First-principles data

formula; case; method; remark; smallest bonded Ru–Al distance [angstrom]; longest Ru–Al bond length [angstrom]; shortest Ru–Ru bond length [angstrom]; longest Ru–Ru bond length [angstrom]; bond length between surface Ru and adsorbate Cl [angstrom]
clean RuAl(110) surface; "surface Ru atom (bonded to 6 Al and 4 Ru, and to Cl of the adsorbate; level with the adsorbate-free surface's top heavy atom; one of 2 alike) beside reacted SOCl2 (split into OS (on Al and Ru) and 2 × Cl (on Al and Ru)), coverage 1.00 per nm²"; r2SCAN+rVV10; other products may be lower; 2.53; 2.67; 2.93; 3.02; 2.46